compound & symmetry & functional & intrinsic resistivity at 300 K [μΩ·cm] \\
\hline
Ni3In2S2 shandite & - & DFT-PBEsol & 31 \\
LuGe & Cmcm & DFT-PBEsol & 22 \\
LiPd2Zn & Fm-3m & DFT-r2SCAN & 4 \\
NiGa & P6/mmm & DFT-r2SCAN & 7 \\
TiW2C3 & R3m & DFT-PBEsol & 30 \\
ordered Mg0.4Zn0.6Pt & Pmmm & DFT-r2SCAN & 4 \\
ordered CaMg0.5Cd0.5 & Fm-3m & DFT-PBEsol & 13 \\
BaRuIrAs2 & I-4m2 & DFT-PBEsol & 47 \\
Y2BiPo & R-3m & DFT-PBEsol & 30 \\
Sc2NF2 & P-3m1 & DFT-PBEsol & 24 \\
LiCa2In & Fm-3m & DFT-PBEsol & 59 \\
RhZr2N2 & I4/mmm & DFT-PBEsol & 15 \\